DFT results

ZB GaAs, tin–sulfur defect pair (SnGa–SAs), charge 0, atom: S with 3 Ga at 2.36 to 2.37 Å, part of the defect by r²SCAN ΔSCF (remark: such values missed their lab check, which had only other elements; one k-point can split like atoms by about 0.3 eV) -> S 2p XPS chemical shift vs. S on the As site (q = +1) -1.23 eV, initial-state component of the S 2p XPS chemical shift, referenced to sulfur substituting for arsenic in the +1 charge state -1.28 eV, final-state component of the S 2p CLS (vs. S_As with q = +1) 0.05 eV